Simulation summary

formula  space group  case  functional  remark  result  observed
RuCrCoGa  F-43m, cubic  -  r2SCAN+rVV10  -  V/N 12 Å3/atom  -
half-Heusler TiPtGe  -  under biaxial strain of +2.4% in the (110) plane, other dimensions fixed  TASK  -  harmonic mean of the directional hole effective masses 0.561 mₑ  -
PdLi$_4$  Immm, orthorhombic  -  PBEsol  -  E$_{form}$ -0.2 eV per atom  -
In4AlSb5  Cm  -  WC  doubtful: it includes the strain energy of another functional's geometry  E$_{form}$ -0.1 eV per atom  -
Sc$_6$ZrSnO$_2$  Cm, monoclinic  -  r2SCAN  -  V/N 19 Å3/atom  -
β-PbO  Pbcm  +1.2% biaxial strain in the (100) plane  r2SCAN+rVV10  doubtful  harmonic mean of the directional hole effective masses 2.206 mₑ  -
Ba3WO6  Fm-3m  at 5 GPa  r2SCAN  -  effective mass of electrons 0.68 mₑ  -
LaTiNO$_2$  Pmma, orthorhombic  -  PBEsol  -  harmonic mean of the directional hole effective masses 0.424 mₑ  -
zinc-blende MgSe  F-43m  +3% biaxial strain in the (001) plane  HSE06  -  E$_{onset}$ (α = 10 μm⁻¹) 4.720 eV; reflectance at 589 nm 13.16 %; refractive index at a wavelength of 589 nm 2.139; extinction coefficient at 589 nm 0.000; refractive index at a wavelength of 193 nm 2.868; extinction coefficient at 193 nm 1.699  unstrained MgSe (phase not stated): refractive index = 2.42 (at 589 nm)
NbSnS2Se2  P-3m1  -  rVV10  -  electronic DOS in a window of about ±0.2 eV centered on the Fermi energy 0.415 states/eV per atom  -
CaPdAg  Imma, orthorhombic  -  SevenNet-0 (machine-learned potential)  -  bulk modulus B$_0$ 76 GPa  -
Si$_5$GeP$_8$  Cc, monoclinic  -  PBEsol  -  average distance from the P site to its 3 nearest neighbors 2.272 Å  -
Hg$_2$Zn$_3$S$_5$  R3m, rhombohedral  under uniaxial strain of -3% in the [1-100] direction  Stillinger-Weber (force field)  -  strain energy E$_s$ 4.926 meV atom⁻¹; uniaxial stress (tension positive) -2.193 GPa  -
RhC$_6$N$_6$H$_3$  P-31m, trigonal  -  PBEsol+DMFT  -  largest paramagnetic-state d-shell local moment at long times 0.044 μB; instantaneous d-shell moment (maximum over sites) 1.214 μB  -
FeCo$_3$Pd  P1, triclinic  P1-ordered  PBEsol  -  E$_{form}$ 0.1 eV per atom  -
NaAgCdSeS  P3m1  -  r2SCAN  -  calculated bandgap energy 0.2 eV  -